Within DFT (r2SCAN), Al4MgS7 in Pmn21 is found to have an εs of 7.9. N-type carriers in Cr2ScAgO8 in I-4m2 was studied in HSE06+SOC, where its maximum S²σ/τ at 300 K equals 4.5 ×10¹⁰ W/(m K² s), its maximum S²σ/τ at 600 K equals 12 ×10¹⁰ W/(m K² s) and its maximum S²σ/τ at 900 K equals 21 ×10¹⁰ W/(m K² s).